DFT results

When ThSbTe<sub>2</sub> (space group Amm2) is calculated with rev-vdW-DF2, the volume is 31 Å³/atom. When NaBa4Nb3O12 (space group R3m) is calculated with r²SCAN, the ΔE<sub>f</sub> is -3.1 eV atom⁻¹.